Simulation summary

formula  space group  method  result
VMoRe2  Fm-3m, No. 225  DFT (r2SCAN)  cell volume per atom 14.6 Å³/atom
RbVI3  P6_3/mmc, No. 194  r²SCAN+rVV10  calculated minimum direct band gap 2.19 eV
Mn2Sc7S10  C2/m  DFT (r2SCAN)  formation energy from the elements -1.94 eV/atom
NaNiBO3  P213  r²SCAN+U  average linear thermal expansion coefficient at 300 K from r2SCAN+U in the full quasi-harmonic approximation 20.9 10⁻⁶/K; fraction of the positive contribution to thermal expansion canceled by modes with negative Grüneisen parameters at 300 K (r2SCAN+U) 0.0 %
Na3Mn2S4  C2  DFT (r2SCAN)  cell volume per atom 23.1 Å³/atom
CsCrICl2  Pnma, No. 62  r²SCAN+rVV10  formation energy from the elements -1.61 eV/atom
Sr2BeAs2  Ibam, No. 72  DFT-PBE  calculated minimum direct band gap 0.98 eV
LiCrSi2O6  C2/c  r²SCAN+U  formation energy from the elements -2.85 eV/atom